r2SCAN gives HfZr2VN4 (I4/mmm) (remark: not the ground state) a magnetization M of 0.3 μB per atom.
r2SCAN predicts that NiCoTa (#74) has a computed band gap of 0.0 eV.
WC predicts that BiSn₂Au (#12) has an electronic density of states near the Fermi level (within about 0.4 eV) of 0.514 states/eV per atom.
vdW-DF-cx predicts that ordered CsAlSe₀.₅S₁.₅ (#6) (remark: doubtful: it includes the strain energy of another functional's geometry) has an energy of mixing ΔE_mix (reference states: CsAlS₂ and CsAlSe₂, both in space group Ama2) of -4.202 meV per atom.
PBEsol gives Ag₇Ir (#225) ((001) in-plane biaxial strain of +3%, no out-of-plane cell relaxation) a computed band gap of 0.0 eV.
PBEsol predicts that TaGe (Fm-3m) has an atomic volume of 18 Å³/atom.
SevenNet-l3i5 (machine-learned potential) gives Hf6Mo2WPd3 (Cmmm) an arithmetic mean of the Voigt and Reuss shear moduli of 27.68 GPa, a VRH Young's modulus of 78.34 GPa, a maximum zone-centre vibrational frequency of the computational cell of 155.8 cm-1, an energy of mixing ΔE_mix (reference states: Hf₂MoPd and Hf₂WPd, both in space group P4/mmm) of -1.541 meV per atom, a Hill-averaged Poisson ratio of 0.415 and a polycrystalline longitudinal sound velocity of 3.781 km/s.
PBEsol+SOC gives In₂MgSe₄ (#82) (remark: doubtful: it includes the strain energy of another functional's geometry) an E_form of -0.7 eV per atom.
r²SCAN-L gives CoNiGe4 (R-3m) (at 7.5 GPa) a computed band gap of 0.0 eV.
r2SCAN gives CuLaS₂ (#156) (remark: without LO-TO splitting) a highest-frequency Γ mode without LO–TO splitting of 321 cm-1.
MS1 predicts that Cd₃ZnBa (#107) has an atomic volume of 27 Å³/atom.
r2SCAN predicts that ordered CaAl₀.₅Ga₀.₅NbO₅ (#5) has a lowest zone-center optical phonon frequency (negative if imaginary) of -62.42 cm-1, a one-third of the trace of the high-frequency dielectric tensor of 4.066 and an orientationally averaged refractive index in the long-wavelength limit of 2.016.
r2SCAN predicts that Pb2Sn2Se2STe (Pmmm) has an E_form of -0.5 eV per atom.
optB88-vdW predicts that Hf₄AsC₂S (#187) (in the unit cell of Hf₄AuC₂S) has an electronic density of states near the Fermi level (within about 0.2 eV) of 0.312 states/eV per atom.
r2SCAN gives Ir₂HfIn (#139) an atomic volume of 17 Å³/atom.
PBEsol predicts that K2LiSb (R3m) (remark: doubtful) has a directional harmonic mean hole mass ⟨1/mh*⟩⁻¹ of 0.342 m0.